TiSi2 [Cmcm], interstitial Si / PBEsol + transition-state theory with r2SCAN vibrations (remark: the same calculation in r2SCAN missed its lab check on diffusion in compounds) / lg D of the migrating defect in the [100] direction (a axis), D in cm² s⁻¹, 300 °C -9.4
the intermediate in the aqueous cleavage of the Al-O bond of Al(OH)F(H2O)-OAl(OH)2(H2O) (a cluster model of Al2O3) by HF with H3O⁺, 3 further explicit waters, etchant at 1 mol/L, its parts already together, a path on which the metal first binds the new group; at this point: with the bond whole and a new group other than water on the metal / ωB97M-V/SMD//B3LYP-D4 / Al-O WBO (bond to leaving group) 0.35 / IAO charge on the central Al atom 1.52 e / IAO-derived partial atomic charge on the O being displaced -0.89 e
InGaZnO₄ [No. 10], (Mg_Zn + Oᵢ) complex, row-ordered Ga/Zn, charge state -2 / r2SCAN / Bader charge of one Ga atom 2.7 Å from the defect center 1.94 e / Bader charge of one O atom 2.9 Å from the defect center -1.32 e / Bader charge of one O atom 3.0 Å from the defect center -1.37 e / average Bader charge of 2 O atoms 3.1 Å from the defect center -1.31 e / Bader charge of one Zn atom 3.2 Å from the defect center 1.36 e / Bader charge of one O atom 3.4 Å from the defect center -1.31 e
hydroxylated α-cristobalite SiO₂(101) with 4.9 single silanols per nm², reaction O-Zr(C5H5)(NMe2)2* + H2O + H2O → O-Zr(C5H5)(NMe2)(OH)* + HNMe2 + H2O (co-reactant's ligand exchange; following O-H* + ZrCp(NMe2)3 → O-Zr(C5H5)(NMe2)2* + HNMe2; the grafted Zr is bonded to one O of the surface), 1.63 nm² surface cell / transition-state theory on r2SCAN+rVV10 (remark: this method missed its lab check on barriers; a higher saddle may lie on the way; the products lie above the transition state) / log10 of the rate constant in s⁻¹ from the adsorbed state at 100 °C 5.5 / log10 of the rate constant in s⁻¹ from the adsorbed state at 200 °C 7.1 / log10 of the rate constant in s⁻¹ from the adsorbed state at 300 °C 8.2 / log10 of the rate constant in s⁻¹ from the adsorbed state at 400 °C 9.0
gas-phase dissociative ionization e⁻ + triaz → CH3CHNNNCH(CH3)2 + CH3⁺ + 2 e⁻, parent molecule: the neutral radical of the 1,3-diisopropyltriazenido ligand / r2SCAN-D4//ωB97X-D3(BJ) (remark: not checked against measurements) / thermochemical threshold at 0 K 11.50 eV
solution-phase reaction Si(OH)(CH₃)(OSiH₃)₂ + HF → CH₄ + SiF(OH)(OSiH₃)₂ (solvent: water), in pure water, 1 M undissociated molecules, continuum solvation only / ωB97M-V/C-PCM//B3LYP-D4 (remark: checked against only a few measurements) / ΔG_rxn at 25 °C -133.3 kJ mol⁻¹
gas-phase dissociative electron attachment e⁻ + SiH3(nPr) → SiH3⁻ + nPr / CCSD(T)//ωB97X-D3(BJ) (remark: not checked against measurements) / thermochemical threshold at 0 K 2.22 eV
a-In–Ga–Zn–O with cation ratio In:Ga:Zn = 3:1:2, O atom (bonded to 2 In, 1 Ga and 1 Zn; 3.04 Å from the defect) at interstitial H (charge -1; as H on metal; nearest metals In at 1.8 Å, In at 2.1 Å, Zn at 2.6 Å, Ga at 3.1 Å and In at 3.2 Å) / r2SCAN (remark: such values missed their lab check; a learned potential made the glass; usually not the lowest form at this charge) / ¹⁷O C_Q 3.92 MHz / electric field gradient asymmetry parameter 0.32